Simulation summary

a-InGaZnO4 obtained at a quenching rate of 270 K ps⁻¹, In atom (bonded to 6 O; 3.06 Å from the defect) at interstitial H (charge -1; as H on metal; nearest metals Zn at 1.6 Å, In at 1.9 Å, Zn at 2.9 Å, In at 3.1 Å and Ga at 3.2 Å) / r²SCAN (remark: not checked against measurements; a learned potential made the glass; usually not the lowest form at this charge; without the cell's charged background, about 0.2 eV higher per unit of positive charge; with the core hole its sign may differ) / initial-state In 1s binding-energy shift (relative to its element's mean in the defect-free film): -0.02 eV / initial-state In 1s binding-energy shift (relative to the same atom without the defect): -0.01 eV